Sb substituting for As in Sc3AsS2 (space group P-3m1) (1 in 4) was studied in r2SCAN+SOC, where its substitution energy E$_{sub}$ equals 1.6 eV.
The neutral point defect Pd$_{Ge}$ (next to 2 Ge, 1 Mo and 5 Pd) in Pd$_{2}$MoGe$_{3}$ (space group Pmc2$_{1}$) (24-atom cell) was studied in HSE06, where its density of states within about 0.4 eV of the Fermi energy equals 0.280 states/eV per atom.
Within PBEsol, Ba4AgAuO4F2 (space group C2/m) is found to have a bulk modulus B of 49 GPa.
Within PET-OMAD-S (machine-learned potential), LaGa2Al4 (space group Cmmm) is found to have a volume per atom of 19 Å³/atom.